Simulation summary

Compound	Symmetry	Case	Functional	Remark	Result
CoSi2 (cobalt disilicide)	Fm-3m	diffusion of interstitial P, at the energy minimum P displaces one Co atom and sits on its lattice site	r2SCAN+rVV10 + harmonic transition-state theory on rescaled r2SCAN geometries and vibrations	not checked against measurements; most of the impurity would be trapped at vacancies, so a measured diffusivity would be lower; reaching this path from the most stable site may cost more	common logarithm of the diffusion constant in m² s⁻¹ at 100 °C -45.0; common logarithm of the diffusion constant in m² s⁻¹ at 400 °C -27.8; common logarithm of the diffusion constant in m² s⁻¹ at 800 °C -19.9; diffusion activation energy Q (from the slope of the Arrhenius plot at 400 °C) 2.85 eV; base-10 logarithm of the Arrhenius prefactor for diffusion in m²/s at 400 °C -6.5
IrO2 (iridium dioxide)	P42/mnm	diffusion of interstitial Cl, Cl sitting on an O site, O displaced, slowest direction, in-plane (001)	r2SCAN+rVV10 + harmonic transition-state theory on rescaled r2SCAN geometries and vibrations	not checked against measurements; one saddle of the network is mostly a move of host atoms, with an assumed prefactor; an unconverged hop may be higher; a lower path may have been missed; most of the impurity would be trapped at vacancies, so a measured diffusivity would be lower; reaching this path from the most stable site may cost more	common logarithm of the diffusion constant in m² s⁻¹ at 100 °C -19.7; common logarithm of the diffusion constant in m² s⁻¹ at 400 °C -14.4; common logarithm of the diffusion constant in m² s⁻¹ at 800 °C -12.0; diffusion activation energy Q (from the slope of the Arrhenius plot at 400 °C) 0.86 eV; base-10 logarithm of the Arrhenius prefactor for diffusion in m²/s at 400 °C -8.0
Ti2CN	I41/amd	Cl migration by the interstitial mechanism, at rest Cl takes a site of C and pushes that atom out, in the slowest direction, within the (001) plane	r2SCAN + harmonic transition-state theory	not checked against measurements; the lowest interstitial has a host atom off its site, which may take a high barrier to reach; in the undisturbed crystal it would dissolve less, bind to vacancies much more strongly and perhaps move faster; the small cell strains the interstitial, raising its energy; the small cell strains the saddle, raising its energy; a lower path may have been missed; most of the impurity would be trapped at vacancies, so a measured diffusivity would be lower; reaching this path from the most stable site may cost more	common logarithm of the diffusion constant in m² s⁻¹ at 100 °C -65.3; common logarithm of the diffusion constant in m² s⁻¹ at 400 °C -39.6; common logarithm of the diffusion constant in m² s⁻¹ at 800 °C -27.7; diffusion activation energy Q (from the slope of the Arrhenius plot at 400 °C) 4.26 eV; base-10 logarithm of the Arrhenius prefactor for diffusion in m²/s at 400 °C -7.7
RuO2 (ruthenium oxide)	P42/mnm	diffusion of interstitial B, least favorable direction for diffusion, contained in the (001) plane	r2SCAN + harmonic transition-state theory	not checked against measurements; run without spin, though r2SCAN would give the crystal moments	common logarithm of the diffusion constant in m² s⁻¹ at 100 °C -40.1; common logarithm of the diffusion constant in m² s⁻¹ at 400 °C -24.9; common logarithm of the diffusion constant in m² s⁻¹ at 800 °C -17.8; diffusion activation energy Q (from the slope of the Arrhenius plot at 400 °C) 2.53 eV; base-10 logarithm of the Arrhenius prefactor for diffusion in m²/s at 400 °C -6.0
RhAl (rhodium aluminide)	Pm-3m	diffusion of interstitial He	PBEsol + harmonic transition-state theory on rescaled r2SCAN geometries and vibrations	not checked against measurements; most of the impurity would be trapped at vacancies, so a measured diffusivity would be lower	common logarithm of the diffusion constant in m² s⁻¹ at 100 °C -11.6; common logarithm of the diffusion constant in m² s⁻¹ at 400 °C -9.2; common logarithm of the diffusion constant in m² s⁻¹ at 800 °C -8.1; diffusion activation energy Q (from the slope of the Arrhenius plot at 400 °C) 0.41 eV; base-10 logarithm of the Arrhenius prefactor for diffusion in m²/s at 400 °C -6.1
Ti5Si3 (pentatitanium trisilicide)	P63/mcm	diffusion of interstitial F, along [001], the fastest diffusion direction	PBEsol + harmonic transition-state theory on rescaled r2SCAN geometries and vibrations	not checked against measurements	common logarithm of the diffusion constant in m² s⁻¹ at 100 °C -31.1; common logarithm of the diffusion constant in m² s⁻¹ at 400 °C -20.2; common logarithm of the diffusion constant in m² s⁻¹ at 800 °C -15.2; diffusion activation energy Q (from the slope of the Arrhenius plot at 400 °C) 1.81 eV; base-10 logarithm of the Arrhenius prefactor for diffusion in m²/s at 400 °C -6.7
IrSi (iridium monosilicide)	Pnma	diffusion of interstitial I, I on the Si site with that Si atom displaced, slowest direction, along [100]	r2SCAN + harmonic transition-state theory	not checked against measurements; the lowest interstitial has a host atom off its site, which may take a high barrier to reach; the small cell strains the interstitial, raising its energy; the small cell strains the saddle, raising its energy; one saddle of the network is mostly a move of host atoms, with an assumed prefactor; a lower path may have been missed; most of the impurity would be trapped at vacancies, so a measured diffusivity would be lower; reaching this path from the most stable site may cost more	common logarithm of the diffusion constant in m² s⁻¹ at 100 °C -49.5; common logarithm of the diffusion constant in m² s⁻¹ at 400 °C -30.4; common logarithm of the diffusion constant in m² s⁻¹ at 800 °C -21.6; diffusion activation energy Q (from the slope of the Arrhenius plot at 400 °C) 3.17 eV; base-10 logarithm of the Arrhenius prefactor for diffusion in m²/s at 400 °C -6.6
HfB2	P6/mmm	N migration by the interstitial mechanism, in the slowest direction, along [001]	PBEsol + harmonic transition-state theory on rescaled r2SCAN geometries and vibrations	not checked against measurements; a lower path may have been missed	common logarithm of the diffusion constant in m² s⁻¹ at 100 °C -24.3; common logarithm of the diffusion constant in m² s⁻¹ at 400 °C -16.3; common logarithm of the diffusion constant in m² s⁻¹ at 800 °C -12.8; diffusion activation energy Q (from the slope of the Arrhenius plot at 400 °C) 1.31 eV; base-10 logarithm of the Arrhenius prefactor for diffusion in m²/s at 400 °C -6.5
NbB2 (niobium diboride)	P6/mmm	diffusion of interstitial H, over-barrier hopping only, D_min direction [001]	PBEsol + harmonic transition-state theory on rescaled r2SCAN geometries and vibrations	not checked against measurements; the real crystal is probably full of vacancies, unlike this ideal one; most of the impurity would be trapped at vacancies, so a measured diffusivity would be lower	common logarithm of the diffusion constant in m² s⁻¹ at 100 °C -22.7; common logarithm of the diffusion constant in m² s⁻¹ at 400 °C -15.1; common logarithm of the diffusion constant in m² s⁻¹ at 800 °C -11.7; diffusion activation energy Q (from the slope of the Arrhenius plot at 400 °C) 1.25 eV; base-10 logarithm of the Arrhenius prefactor for diffusion in m²/s at 400 °C -5.8
Ni2Si (dinickel silicide)	Pnma	diffusion of interstitial B, along [010], the fastest diffusion direction	r2SCAN+rVV10 + harmonic transition-state theory on rescaled r2SCAN geometries and vibrations	not checked against measurements; most of the impurity would be trapped at vacancies, so a measured diffusivity would be lower; reaching this path from the most stable site may cost more	common logarithm of the diffusion constant in m² s⁻¹ at 100 °C -13.9; common logarithm of the diffusion constant in m² s⁻¹ at 400 °C -10.7; common logarithm of the diffusion constant in m² s⁻¹ at 800 °C -9.3; diffusion activation energy Q (from the slope of the Arrhenius plot at 400 °C) 0.52 eV; base-10 logarithm of the Arrhenius prefactor for diffusion in m²/s at 400 °C -6.8
titanium tantalum nitride (TiTaN2)	I41/amd	diffusion of interstitial O, oxygen substitutes for and ejects a lattice nitrogen atom during migration, within the (001) plane, where diffusion is slowest	PBEsol + harmonic transition-state theory on rescaled r2SCAN geometries and vibrations	not checked against measurements; the real crystal is probably full of vacancies, unlike this ideal one; one saddle of the network is mostly a move of host atoms, with an assumed prefactor; most of the impurity would be trapped at vacancies, so a measured diffusivity would be lower	common logarithm of the diffusion constant in m² s⁻¹ at 100 °C -28.1; common logarithm of the diffusion constant in m² s⁻¹ at 400 °C -18.6; common logarithm of the diffusion constant in m² s⁻¹ at 800 °C -14.3; diffusion activation energy Q (from the slope of the Arrhenius plot at 400 °C) 1.57 eV; base-10 logarithm of the Arrhenius prefactor for diffusion in m²/s at 400 °C -6.9
single S atom inserted into amorphous Ta4N5	-	average over structural realizations, tunnelling omitted	RPBE + harmonic transition-state theory on rescaled r2SCAN geometries and vibrations	not checked against measurements; a most stable site has a host atom moved to another place, and a lower one may have been missed; a site's energy may be too low, if the glass itself settled; mostly host atoms move at a saddle, so the prefactor is poor; leaves out a cell with no converged saddle; for H in metallic glasses such barriers are mostly above the measured ones; a learned potential made the glass; may be off by several orders of magnitude	log10 diff. coeff. (m²/s) at 25 °C -72.9; log10 diff. coeff. (m²/s) at 100 °C -59.6; log10 diff. coeff. (m²/s) at 400 °C -36.1